First-principles data

- Sr2LaYO8 (space group Cm, no. 8): DFT (PBEsol) average distance from La to its 4 nearest neighbors 2.324 Å, average distance from Y to its 4 nearest neighbors 2.212 Å
- La3YCu4S4Te4 (space group P1, no. 1): hybrid DFT (HSE06) average distance from La to its 4 nearest neighbors 2.932 Å